{"formula": "cubic In2O3 (space group Ia-3) in which Re replaces 3.12% of the In atoms (9.5×10²⁰ cm⁻³)", "case": "periodically repeated neutral dopants, site with 6 O neighbors and point symmetry -3, r2SCAN lattice constants of the pristine host, no SOC", "xc": "TASK on r2SCAN geometries", "remark": "not checked against measurements", "Re contribution to the conduction band minimum [%]": 1.3, "conduction band edge spin splitting (minority minus majority) [eV]": 0.034}